First-principles data

r2SCAN+rVV10 predicts that an orthorhombic ZrGeTe<sub>4</sub>(010)/tetragonal InGaSb<sub>2</sub>(100) [zincblende (110)] stack has a work of separation of 0.21 J/m², a shortest distance across of 2.78 Å and an interface dipole of 0.28 eV.